## Y3Pt (Pnma), (001) surface, 9.7 Å film
r2SCAN+rVV10 results
WF: 3.45 eV

## IrO2 (iridium oxide) (Pa-3, No. 205), Se(Ir), 25% Se substitution
r2SCAN results
unit cell dimension a: 4.916 Å

## BiSbSe2Te (P-1, No. 2), I(Se) (next to 2 Bi and 1 Sb), 1 of 12 replaced
HSE06+D3(BJ) results
substitution energy: 0.32 eV

## RuNi2Ga3 intermetallic (P4/mmm, No. 123)
r2SCAN results
unit cell dimension a: 3.001 Å
cell parameter along the c axis: 8.338 Å